Computed values

- SrZnO2 (R-3m): r²SCAN mean phonon frequency ⟨ω⟩ for Sr atoms 142 cm^-1, mean phonon frequency ⟨ω⟩ for Zn atoms 180 cm^-1, mean phonon frequency ⟨ω⟩ for O atoms 392 cm^-1
- RhTiAs (F4̄3m): r²SCAN mean phonon frequency ⟨ω⟩ for Ti atoms 246 cm^-1, mean phonon frequency ⟨ω⟩ for Rh atoms 174 cm^-1, mean phonon frequency ⟨ω⟩ for As atoms 191 cm^-1
- VTi₇N₈ (Fm3̄m): r²SCAN mean phonon frequency ⟨ω⟩ for Ti atoms 253 cm^-1, mean phonon frequency ⟨ω⟩ for V atoms 235 cm^-1, mean phonon frequency ⟨ω⟩ for N atoms 536 cm^-1
- CrThS3 (Pnma): r²SCAN mean phonon frequency ⟨ω⟩ for Cr atoms 175 cm^-1, mean phonon frequency ⟨ω⟩ for Th atoms 90 cm^-1, mean phonon frequency ⟨ω⟩ for S atoms 238 cm^-1
- ordered CaSe₀.₇₅S₀.₂₅ (P2/c): r²SCAN+rVV10 mean phonon frequency ⟨ω⟩ for Ca atoms 182 cm^-1, mean phonon frequency ⟨ω⟩ for Se atoms 134 cm^-1, mean phonon frequency ⟨ω⟩ for S atoms 205 cm^-1
- SiSe2 (P21/c): r²SCAN+rVV10 mean phonon frequency ⟨ω⟩ for Si atoms 368 cm^-1, mean phonon frequency ⟨ω⟩ for Se atoms 145 cm^-1
- AgCN₄H₄ (P1̄): r²SCAN+rVV10 mean phonon frequency ⟨ω⟩ for Ag atoms 81 cm^-1, mean phonon frequency ⟨ω⟩ for C atoms 827 cm^-1, mean phonon frequency ⟨ω⟩ for N atoms 620 cm^-1, mean phonon frequency ⟨ω⟩ for H atoms 1740 cm^-1
- MgMnF4 (P21/c): r²SCAN+U mean phonon frequency ⟨ω⟩ for Mg atoms 340 cm^-1, mean phonon frequency ⟨ω⟩ for Mn atoms 203 cm^-1, mean phonon frequency ⟨ω⟩ for F atoms 287 cm^-1
- Tc₅Si₃ (I4/mcm): r²SCAN mean phonon frequency ⟨ω⟩ for Tc atoms 171 cm^-1, mean phonon frequency ⟨ω⟩ for Si atoms 330 cm^-1
- gamma-FeO₂H (Cmc2₁): r²SCAN+U+rVV10 mean phonon frequency ⟨ω⟩ for Fe atoms 248 cm^-1, mean phonon frequency ⟨ω⟩ for O atoms 441 cm^-1, mean phonon frequency ⟨ω⟩ for H atoms 1622 cm^-1
- ScLaGe₂O₇ (C2): r²SCAN mean phonon frequency ⟨ω⟩ for La atoms 134 cm^-1, mean phonon frequency ⟨ω⟩ for Sc atoms 281 cm^-1, mean phonon frequency ⟨ω⟩ for Ge atoms 299 cm^-1, mean phonon frequency ⟨ω⟩ for O atoms 446 cm^-1
- pyrochlore Ti₂Gd₂O₇: r²SCAN mean phonon frequency ⟨ω⟩ for Gd atoms 112 cm^-1, mean phonon frequency ⟨ω⟩ for Ti atoms 270 cm^-1, mean phonon frequency ⟨ω⟩ for O atoms 413 cm^-1
- Cu2ZnGeTe2S2 (Fmm2): r²SCAN mean phonon frequency ⟨ω⟩ for Cu atoms 121 cm^-1, mean phonon frequency ⟨ω⟩ for Zn atoms 130 cm^-1, mean phonon frequency ⟨ω⟩ for Ge atoms 183 cm^-1, mean phonon frequency ⟨ω⟩ for Te atoms 122 cm^-1, mean phonon frequency ⟨ω⟩ for S atoms 247 cm^-1
- KGe₃TaO₉ (P6̄c2): r²SCAN mean phonon frequency ⟨ω⟩ for K atoms 86 cm^-1, mean phonon frequency ⟨ω⟩ for Ge atoms 304 cm^-1, mean phonon frequency ⟨ω⟩ for Ta atoms 178 cm^-1, mean phonon frequency ⟨ω⟩ for O atoms 471 cm^-1
- Al₃NiY₃Ge₂ (P6̄2m): r²SCAN mean phonon frequency ⟨ω⟩ for Y atoms 152 cm^-1, mean phonon frequency ⟨ω⟩ for Ni atoms 150 cm^-1, mean phonon frequency ⟨ω⟩ for Al atoms 239 cm^-1, mean phonon frequency ⟨ω⟩ for Ge atoms 160 cm^-1
- C5H7CdCl2N3O3 (P-1): r²SCAN+rVV10 mean phonon frequency ⟨ω⟩ for Cd atoms 108 cm^-1, mean phonon frequency ⟨ω⟩ for C atoms 910 cm^-1, mean phonon frequency ⟨ω⟩ for O atoms 456 cm^-1, mean phonon frequency ⟨ω⟩ for N atoms 736 cm^-1, mean phonon frequency ⟨ω⟩ for H atoms 1663 cm^-1, mean phonon frequency ⟨ω⟩ for Cl atoms 151 cm^-1
- SnSm₂S₅ (Pbam): r²SCAN mean phonon frequency ⟨ω⟩ for Sm atoms 108 cm^-1, mean phonon frequency ⟨ω⟩ for Sn atoms 135 cm^-1, mean phonon frequency ⟨ω⟩ for S atoms 236 cm^-1
- TeSe₂ (R3̄m): r²SCAN+rVV10 mean phonon frequency ⟨ω⟩ for Te atoms 95 cm^-1, mean phonon frequency ⟨ω⟩ for Se atoms 114 cm^-1
- EuNi2As2 (I4/mmm): r²SCAN mean phonon frequency ⟨ω⟩ for Eu atoms 97 cm^-1, mean phonon frequency ⟨ω⟩ for Ni atoms 150 cm^-1, mean phonon frequency ⟨ω⟩ for As atoms 167 cm^-1
- MnTaP (Pnma): r²SCAN mean phonon frequency ⟨ω⟩ for Ta atoms 128 cm^-1, mean phonon frequency ⟨ω⟩ for Mn atoms 238 cm^-1, mean phonon frequency ⟨ω⟩ for P atoms 354 cm^-1
- TcCsO₄ (Pnma): r²SCAN mean phonon frequency ⟨ω⟩ for Cs atoms 56 cm^-1, mean phonon frequency ⟨ω⟩ for Tc atoms 288 cm^-1, mean phonon frequency ⟨ω⟩ for O atoms 417 cm^-1
- ordered Sr₀.₈Ca₀.₂S (I4/mmm): r²SCAN+rVV10 mean phonon frequency ⟨ω⟩ for Sr atoms 127 cm^-1, mean phonon frequency ⟨ω⟩ for Ca atoms 161 cm^-1, mean phonon frequency ⟨ω⟩ for S atoms 205 cm^-1
- LuCsS₂ (R3̄m): r²SCAN+rVV10 mean phonon frequency ⟨ω⟩ for Cs atoms 68 cm^-1, mean phonon frequency ⟨ω⟩ for Lu atoms 103 cm^-1, mean phonon frequency ⟨ω⟩ for S atoms 227 cm^-1
- LaYO3 (P21/m): r²SCAN mean phonon frequency ⟨ω⟩ for La atoms 137 cm^-1, mean phonon frequency ⟨ω⟩ for Y atoms 208 cm^-1, mean phonon frequency ⟨ω⟩ for O atoms 372 cm^-1